Simulation summary

Within DFT-r2SCAN, GaBNP in Pmc21 (-3.6% uniaxial strain along [100]) is found to have a longest distance from B to its first shell of neighbours of 1.674 Å and a mean transverse strain of 0.589 %.
Within r²SCAN+D3(BJ), HfSn2O6 in P-31m is found to have a volume of 12 Å³ per atom.
SrCd2GeSi in Fmm2 was studied in SOGGA, where its volume equals 22 Å³ per atom.
Within DFT-r2SCAN, Cu2InGaSe4 in I-4 (uniaxially strained by -1% along [110]) is found to have an energy relative to the unstrained cell of 0.541 meV/atom and a uniaxial stress, positive in tension of -0.756 GPa.
Cu3Au-type Pt3Sn (+2% equibiaxial strain in (001)) was studied in DFT-PBEsol (remark: without LO-TO splitting), where its top optical phonon equals 175 cm⁻¹.
CuHg2InSe4 in I-42m was studied in DFT-r2SCAN, where its volume equals 27 Å³ per atom.
IrCd2 in Fm-3m was studied in vdW-DF-C09, where its density of states within about 0.2 eV of the Fermi level equals 0.394 states/eV per atom and its mean Fermi velocity equals 6.468 10⁵ m/s.
Within DD-PBE0, NaGaIn2Cl6 in R-3 is found to have a theoretical band gap of 4.1 eV.
Within DFT (LDA), Bi3SbO4F4 in Cm is found to have a theoretical smallest direct gap of 2.874 eV.
Within PET-OMAD-S+D3(BJ) (machine-learned potential), ordered Cd0.6Hg0.4Se in R3m is found to have an energy of formation of -0.3 eV per atom.
Ca3Li2Al in P4/mmm was studied in optB88-vdW, where its density of states within about 0.2 eV of the Fermi level equals 0.785 states/eV per atom.
Within DFT-PBEsol, BeZn4S4Se in Imm2 is found to have a volume of 19 Å³ per atom.
LiCuGa2Se4 in I-4 (uniaxially strained by +0.75% along [110]) was studied in DFT-PBEsol (remark: doubtful), where its static permittivity equals 11.
Within rVV10, HfTiSe2Te2 in P3m1 is found to have a density of states within about 0.2 eV of the Fermi level of 0.368 states/eV per atom, a shear modulus (Hill average) of 19.81 GPa, a Young's modulus (Hill average) of 49.31 GPa, an elastic constant C11 of 84.86 GPa, an elastic constant C12 of 20.25 GPa and an elastic constant C13 of 13.41 GPa.
Within DFT-r2SCAN, CsKZrF6 in P312 (-1.5% biaxial strain in the (10-10) plane) is found to have a lattice constant c of 5.701 Å, a density of 3.053 g/cm³, a mean distance to the nearest neighbour of 2.194 Å, a shortest distance from F to its first shell of neighbours of 2.018 Å, a longest distance from F to its first shell of neighbours of 2.020 Å and a strain normal to the (10-10) plane of 1.459 %.
TaNbW2B2 in Pm was studied in PBEsol+DMFT, where its largest lasting moment of a d shell in the paramagnet equals 0.069 μB, its largest instantaneous moment of a d shell equals 1.672 μB and its mass enhancement of the quasiparticles equals 1.018.